Calculated properties

When KTlInBr3 in Imm2 is calculated with HSE06 (remark: doubtful: it includes the strain energy of another functional's geometry), the mixing energy relative to KTl2Br3 and KIn2Br3 in the Immm structure is 0.024 meV atom⁻¹.